{"compound": "alpha-nickel molybdate", "system": "titanium-for-molybdenum substitution (Ti_Mo) (site 1 of 2), 1 in every 4 substituted", "method": "GGA-PBEsol", "substitution energy [eV]": -0.86}
{"compound": "niobium (Nb)", "space_group": "Fd-3m, cubic", "method": "GGA-PBEsol", "density of states within about 0.4 eV of the Fermi level [states/eV per atom]": 1.025}
{"compound": "Y2RuNi", "space_group": "P4/mmm, tetragonal", "method": "r2SCAN+rVV10+SOC", "density of states within about 0.4 eV of the Fermi level [states/eV per atom]": 0.439}
{"compound": "NbAu2 (10-10) surface", "space_group": "P6/mmm, hexagonal", "system": "film thickness 4.0 Å", "method": "HSE06", "calculated band gap [eV]": 0.00}
{"compound": "In4AlAsSb4 (0 1 0) surface", "space_group": "Imm2, orthorhombic", "system": "film thickness 9.0 Å", "method": "HSE06", "calculated band gap [eV]": 1.21}
{"compound": "CsRbAu2O2", "space_group": "Immm", "method": "MACE-MPA-0 (machine-learned potential)", "formation energy [eV per atom]": -0.93}
{"compound": "PtAg2Cu3", "space_group": "R3m", "system": "(11-20) surface, 5.4 Å film", "method": "r²SCAN", "remark": "doubtful", "density of states within about 0.2 eV of the Fermi level [states/eV per atom]": 0.361}
{"compound": "lithium hexahydridoplatinate(IV) (Li2PtH6)", "space_group": "Fm-3m, cubic", "system": "(1 1 1) slab, film thickness 11.4 Å", "method": "PET-OMat-S (machine-learned potential)", "surface energy [J/m²]": 0.11}
{"compound": "ordered InAs0.4Sb0.6", "space_group": "C2/m, monoclinic", "system": "neutral indium self-interstitial (In_i), 30-atom supercell", "method": "r²SCAN", "largest shift of a host atom [Å]": 0.690}
{"compound": "MoPt2Si3", "space_group": "Pmc2_1, orthorhombic", "system": "nickel-for-platinum substitution (Ni_Pt) (10-fold site), 1 in every 8 substituted", "method": "HSE06", "substitution energy [eV]": 0.73}
{"compound": "alpha-thorium tetrachloride (1 0 0) surface", "system": "film thickness 9.7 Å", "method": "GGA-PBEsol", "electron affinity [eV]": 4.30}
{"compound": "AgCu3 (1 0 0) surface", "space_group": "P4/nmm, tetragonal", "system": "film thickness 8.2 Å", "method": "LDA", "work function [eV]": 4.48}
{"compound": "ZrCo3Si2", "space_group": "P6/mmm, hexagonal", "method": "r²SCAN", "lattice constant a [Å]": 4.964, "lattice constant c [Å]": 3.535}
{"compound": "Au5Ag4In2", "space_group": "Pbam", "system": "(100) surface, 10.5 Å film", "method": "TASK", "density of states within about 0.2 eV of the Fermi level [states/eV per atom]": 0.288}
{"compound": "fluorite-type PtSn2", "measured": "a = 6.42 Å (cF12)", "method": "r²SCAN", "lattice constant a [Å]": 6.492, "density [g/cm³]": 10.50, "mean distance to the nearest neighbour [Å]": 2.811, "mean distance from Pt to its 8 nearest neighbours [Å]": 2.811}
{"compound": "Ba2AlTaO6", "space_group": "R-3m", "system": "Cd substituting for Al (site 1 of 2), 1 in 4", "method": "PET-OMat-S (machine-learned potential)", "substitution energy [eV]": 5.56}